Calculated properties

## gaseous MoI3, name: molybdenum triiodide
ωB97M-V without VV10//ωB97X-D3(BJ) results
remark: not checked against measurements
electronic contribution to the mean static polarizability: 23.0 Å3

## the reaction HCl* → Cl* + H* on Ir(111) precovered with 5.8 O per nm², 1.03 nm² cell
RPBE//rev-vdW-DF2 results
Ea,rev (from separately adsorbed products): 0.79 eV
ΔETS relative to the clean surface (gas-phase reference for both): 0.02 eV

## cubic diamond (carbon), Cd_C center, charge state +1, 3 unpaired electrons, free-carrier scattering neglected, defect concentration 1 × 10²⁰ cm⁻³
PBEsol (partly with r²SCAN force constants) + T-matrix and Boltzmann transport results
remark: the same calculation in r2SCAN missed its lab check on dopants that give free carriers; leaves out scattering by the defect's spin or reorientation; from a small supercell, whose images affect the defect strongly
kL (T = 200 K): 647 W/m-K
kL (T = 400 K): 453 W/m-K
kL (T = 600 K): 399 W/m-K

## interstitially incorporated Ru in amorphous Ga₂O₃, in the +3 charge state, mean over the most stable site of each cell
DFT-r2SCAN results
remark: a learned potential made the glass
Bader partial charge of ruthenium: 1.50 e
net spin moment: 1 Bohr magnetons

## gallium arsenide, Cuᵢ center, ground-state configuration in each charge state
DFT-r2SCAN results
relaxation volume in charge state +1 with the Fermi level at the valence band maximum: 9.8 Å3
defect relaxation volume in charge state +1 at EF = E_CBM: 27.5 Å3
dE_f/dε_∥ ((001) biaxial strain, tension positive, charge state +1, EF = E_VBM): -51 meV/%
linear coefficient of E_f(ε) for uniaxial stress in the [110] direction, ε > 0 in tension, charge state +1, εF at the VBM: -25 meV/%

## substitutional Ru on one Si site 4.4 Å below the Si-terminated (112) surface of tetragonal WSi₂, Ru shifts off the site during geometry optimization
r²SCAN+rVV10 on rescaled rev-vdW-DF2 geometries results
remark: the same calculation in rev-vdW-DF2 missed its lab check on pure metals
substitution energy E_sub (Ru on the Si site, elemental solid reference states): 2.58 eV

## amorphous SiO₂ bearing 4.1 silicon-bound CH₃ groups per square nanometer, C atom (in a molecule with no bond to the surface; bonded to 2 C and S) of intact adsorbed PhSH, coverage = 0.69/nm2
r²SCAN on r²SCAN+rVV10 geometries results
remark: one small patch, and a learned potential made the glass
Bader charge on C in the ground state: -0.27 e
Q_Bader of C (final state, incl. core-hole charge): -1.26 e
screening electrons gained by the adsorbate with the core hole (Bader count, which overstates charge transfer): 0.07

## InGaZnO₄ with an amorphous structure, Ga atom (neighbours O at 1.82, 1.83, 1.87 and 1.89 Å; nearest metal Ga at 2.97 Å), defect-free, melt-quenched sample 4
DFT-r2SCAN results
remark: not checked against measurements; a learned potential made the glass
initial-state gallium 1s core-electron binding energy minus its mean value in the film without defects: -0.10 eV

## Hf₀.₅Zr₀.₅O₂ with the monoclinic P21/c structure and 3.12% cationic substitution by Ce, no applied stress, one SQS realization with cell contents Zr₁₆Hf₁₅CeO₆₄
DFT-r2SCAN results
pseudocubic lattice parameter, shortest axis: 5.149 Å
intermediate axis length of the pseudocubic unit cell: 5.214 Å
largest of the three pseudocubic cell lengths: 5.325 Å

## bare W(110), reaction Mo(CO)6 → Mo(CO)5* + CO* at a full inhibitor layer of bis(dimethylamino)dimethylsilane (bound by SiMe2(NMe2)2 → SiC4H12N* + C2H6N*; 1.3 per nm²), 1.48 nm² cell, gas at 10 Pa
transition-state theory on rev-vdW-DF2//r²SCAN+rVV10 results
remark: not checked against measurements; from a constrained structure, not a true saddle; other bonds change too; the inhibitors move aside, over an unknown barrier; the rate leaves out the wait in a deeper state, so may be far too fast; the top may be a constrained point on the way into the layer; with estimated vibrations
log10 of the site-normalized net reaction rate in s⁻¹ at 150 °C, with competing channels neglected: -3.5
log10 of the site-normalized net reaction rate in s⁻¹ at 250 °C, with competing channels neglected: -3.3
log10 of the site-normalized net reaction rate in s⁻¹ at 350 °C, with competing channels neglected: -3.1

## amorphous In-Ga-Zn-O (In:Ga:Zn = 4:2:3), In atom (bonded to 6 O at 2.10 to 2.41 Å), defect-free, melt-quenched sample 1
DFT-r2SCAN results
remark: such values missed their lab check, which had only other elements; a learned potential made the glass
QCC C_Q for In-115: -233 MHz
quadrupolar asymmetry parameter ηQ: 0.32

## gas-phase dissociative ionization e⁻ + SnH3(OiPr) → SnH3 + OiPr⁺ (rearranged) + 2 e⁻
ωB97M-V//ωB97X-D3(BJ) results
remark: not checked against measurements
thermodynamic threshold energy at 0 K: 8.86 eV

## gas-phase reaction Mo(EtCp)2H2 + NH3 → Mo(EtCp)H2(NH2) + EtCpH
CCSD(T)//PBE0-D3(BJ) results
remark: not checked against measurements; the saddle lies below the separated products; the barrier from the reactants' complex may be much higher
enthalpy of activation at 298 K (one step, relative to separated reactants): 206.0 kJ/mol

## S substituting for Al at the (211) twin boundary in θ-CuAl2, GB solute coverage = 1.36 atoms nm⁻²
PBEsol + Landauer transport results
remark: the same calculation in r2SCAN missed its lab check on pure metals' clean boundaries; may include another fault beside the boundary; may not be converged
impurity-induced excess boundary resistance (resistance × area): 0.138 fΩ m²
Sharvin-corrected specific resistance: 1.00 fΩ m²
mean electron reflectivity: 49.8 %
ballistic Landauer conductance per unit area: 0.4957 ×10¹⁵ S/m²

## the reaction CH2C(O)CHC(CH)O* → CH2C(O)CHC(C)O* + H* on Mo(111)
rev-vdW-DF2 results
remark: this method missed its lab check
activation energy from the adsorbed reactant: 0.28 eV

## the gas-phase ion-pair formation e⁻ + GaHEt → GaEt⁺ + H⁻ + e⁻
B2GP-PLYP-D3(BJ)//ωB97X-D3(BJ) results
remark: not checked against measurements
thermodynamic threshold energy at 0 K: 8.42 eV

## bare α-Al2O3(0001), surface Al atom (bonded to 3 O, and to F of the adsorbate; 0.7 Å above the adsorbate-free surface's top heavy atom; one of 2 alike) beside reacted MoF6 (split into F4Mo (on Al and O) and 2 × F (on Al)), coverage 0.73 per nm²
r²SCAN+rVV10 results
remark: other products may be lower
d_min(Al–O): 1.70 Å
longest Al–O bond: 2.03 Å
Al–F bond length to the adsorbate: 1.64 Å

## monoclinic zirconia, Rh_Zr center, total magnetic moment 3 μB for q = +2 and 2 μB for q = +1
DFT-r2SCAN results
remark: the same atoms are lower as another defect; the host also self-traps holes; such barriers missed their lab check, and real ones can be far lower
classical hole-capture energy barrier from the crossing of the configuration-coordinate curves, initial charge +1: 0.12 eV

## YAl₃N₄ (space group Cm), Zn_Al center, chemically ordered alloy, 2a site, 4 N neighbors, mean bond length 1.96 Å
G0W0 from r²SCAN + r²SCAN relaxation energies results
remark: may be too deep; the host's gap may be too narrow; not converged with the cell's size; not checked against measurements
(0/-) charge transition level above the VBM: 0.71 eV

## the reaction CF2* → CF* + F* on Ru(0001) precovered with 3.9 C per nm², 1.02 nm² cell
harmonic transition-state theory on rev-vdW-DF2 results
remark: this method missed its lab check on clean surfaces' barriers; the search may have missed a lower arrangement of the layer
decadic logarithm of the forward rate coefficient in s⁻¹ at 200 °C: 10.5
decadic logarithm of the forward rate coefficient in s⁻¹ at 300 °C: 10.9
decadic logarithm of the forward rate coefficient in s⁻¹ at 400 °C: 11.2
log10(k_rev/s⁻¹) at 300 °C, per site at unit coverages: 5.1

## In-Zn-O in the amorphous phase (In:Zn at. ratio 1:1), H atom (neighbours In at 1.79 Å (which has 4 O), In at 2.29 Å (5 O); nearest O at 2.93 and 2.99 Å) at an O vacancy holding one H (charge +1; as H on metal; the missing O was bonded to 2 In and 1 Zn; nearest metals In at 2.0 Å, Zn at 2.1 Å, In at 2.2 Å, In at 3.1 Å and Zn at 3.7 Å)
LAK on r²SCAN geometries results
remark: such values missed their lab check, which had only other elements; a learned potential made the glass
quadrupolar coupling C_Q(²H): 0.060 MHz
quadrupolar asymmetry parameter ηQ: 0.13

## reactant-side complex (gas-phase ligand exchange, ZrCl₄ + SiH₃N(CH₃)₂ → Zr(N(CH₃)₂)Cl₃ + SiH₃Cl), S = 0
ωB97X-D3(BJ) results
entropy relative to the separated reactants at 298 K and 1 bar: -179.0 J/(mol K)
net charge of the first reactant fragment from Hirshfeld population analysis: -0.18 e

## monoclinic HfO2 (space group P21/c), F on O's site next to interstitial H, charge +1, spin 1/2, on the O site with 3 Hf at a mean 2.08 Å, about C1 symmetry, nucleus: Hf with 7 O at 2.03 to 2.29 Å, 3.53 Å from the atom with the most spin
r²SCAN on HSE06 geometries results
remark: hardly checked against measurements for such a metal; this charge is never the stable one; the orbital term is left out, and may be large; the isotropic part lacks core polarization
isotropic hyperfine coupling constant of ¹⁷⁷Hf: 11.7 MHz
axial part (A∥ − A_iso)/2 of the ¹⁷⁷Hf hyperfine tensor: -0.40 MHz

## zirconium nitride (space group Fm3̄m), C bound to the Zr vacancy, C coordinated to 1 N, host N in off-lattice positions
r²SCAN+rVV10 on rescaled r²SCAN geometries results
remark: not checked against measurements
Eb of interstitial C to the vacancy (no ZPE, Eb > 0 for attraction): 0.97 eV
vacancy trap binding energy for the carbon interstitial (attraction positive, r2SCAN ZPVE included): 0.93 eV

## germanium, Co_Ge center, total magnetic moment 1 μB for q = 0 and 2 μB for q = -1
HISS results
remark: may be a broken-symmetry spin state; depends on the cell's size; such values missed their lab check
Eem^vert (e⁻ capture, initial q = 0): 0.84 eV
vertical electron photoionization energy of the defect in charge state -1: 0.93 eV
vertical photoluminescence energy for hole capture at charge -1: 0.13 eV
vertical optical ionization energy, hole to the valence band, initial charge state 0: 0.22 eV

## CH₃Cl adsorbate on the Si termination of HfSi(210) (axis convention b < c < a)
RPBE//rev-vdW-DF2 results
remark: the same calculation in rev-vdW-DF2 missed its lab check
ΔE_ads (negative for stable adsorption): -0.25 eV
formation energy relative to CH₄(g), HCl(g) and H₂(g): 0.69 eV

## zinc oxide, H_O center
DD-RSH-CAM + a hydrogenic model with r²SCAN's band mass results
remark: the host's gap may be too wide; this method missed its lab check
(+/0) charge transition level above the VBM: 3.91 eV
(+/0) charge transition level below the CBM: 0.03 eV
experiment: ZnO (P63mc): defect level below the conduction band 37 meV (for H, donor); ZnO (wurtzite, P63mc): defect level below the conduction band 0.05 eV (single crystal, for H, donor, Hall effect vs temperature)

## Si dangling bond (backed by three N) near the interface of SiO2 on Si3N4, 2.0 Å into the amorphous Si3N4 from interface 1, total charge 0, reaction: Si-H → bare Si + H on a nearby anion
DFT-HSE06 results
remark: one path at one site in one model; the products have a lower arrangement; not checked against measurements
reverse energy barrier: 1.48 eV
energy change of the reaction (products minus reactants): 1.88 eV

## [TaO(C₂H₄NO₂)₂(OH)(H₂O)](aq), pentagonal bipyramidal, singlet, ligand bound by 2 amine N and 2 carboxyl O; ligand, in any protonation state: glycinate
B3LYP-D4/C-PCM with 12 explicit outer waters results
count of accepted hydrogen bonds from outer-sphere water: 7

## Al-doped, O-deficient tetragonal Hf₀.₅Zr₀.₅O₂ (P42/nmc) with Al on 6.25% of cation sites and compensating vacancies on 1.56% of O sites, +2% biaxial strain relative to the polar phase's (111) plane, lowest-energy orientation for this phase, one Hf₁₅Zr₁₅Al₂O₆₃ SQS cell
DFT (LDA) results
remark: the same calculation in r2SCAN+rVV10 missed its lab check; the tetragonal cell is distorted, and is tetragonal only on average
mean strain-clamped static permittivity, electronic plus ionic: 38.4
strain-clamped static relative permittivity normal to the film, c axis at about 55° to the normal: 34.0
smallest principal static relative permittivity, strain-clamped: 19.2
second-largest principal static permittivity at constant strain: 44.8
highest principal static k value at fixed strain: 51.2

## gas-phase reaction CoBr2 + NH3 → CoBr(NH2) + HBr
PBE0-D3(BJ) results
remark: not checked against measurements
reaction enthalpy change, ΔH_rxn (298 K): 113.8 kJ/mol
reaction entropy at 298 K and 1 bar: 22 J/(mol K)

## Hf₀.₅Zr₀.₅O₂ with the monoclinic P21/c structure and 6.25% cationic substitution by Ge, -2% biaxial strain relative to the polar phase's (111) plane, lowest-energy orientation for this phase, one Hf₁₅Zr₁₅Ge₂O₆₄ SQS cell
DFT-r2SCAN results
remark: not checked against measurements; the monoclinic phase is strongly distorted
pseudocubic lattice parameter, shortest axis: 5.048 Å
intermediate axis length of the pseudocubic unit cell: 5.151 Å
largest of the three pseudocubic cell lengths: 5.368 Å